wurtzite GaN in P63mc, nearest-neighbor Si_Ga–F_i pair, in the q = 0 charge state; DFT (r2SCAN) (remark: such values missed their lab check, which had only other elements); initial-state contribution to the Ga 2p XPS binding-energy shift from the pristine crystal, averaged over 2 atoms 2.5 Å from the defect centre: 0.03 eV; initial-state contribution to the Ga 2p XPS binding-energy shift from the pristine crystal, averaged over 2 atoms 2.7 Å from the defect centre: 0.18 eV; initial-state contribution to the Ga 2p XPS binding-energy shift from the pristine crystal, averaged over 2 atoms 3.4 Å from the defect centre: 0.04 eV; defect-induced change in the 2p binding energy of one gallium atom 3.5 Å from the center of the defect (initial-state model, relative to the perfect crystal): -0.01 eV; initial-state contribution to the Ga 2p XPS binding-energy shift from the pristine crystal, averaged over 2 atoms 4.8 Å from the defect centre: -0.18 eV